Q: What does LAK give for Al3Mo3SiGe2 [C2] (remark: doubtful: it includes the strain energy of another functional's geometry)?
A: The energy of mixing from MoAlGe and MoAlSi in the P3212 structure is 3.235 meV/atom.